{"compound": "CoFeO4", "space_group": "Cmmm, No. 65", "method": "r²SCAN", "computed bandgap energy [eV]": 0.00}